DFT results

MnCoP in Pnma, -0.75% biaxial strain in the (001) plane
functional: MACE-MPA-0 (machine-learned potential)
energy relative to the unstrained cell: 1.127 meV/atom
mean in-plane stress, positive in tension: -2.143 GPa